r2SCAN+rVV10 predicts that Th2ReTe (R-3m) has a bulk modulus of 89 GPa.
r2SCAN predicts that NbVO5 (niobium vanadium oxide) (Cc, no. 9) has a bulk modulus of 118 GPa.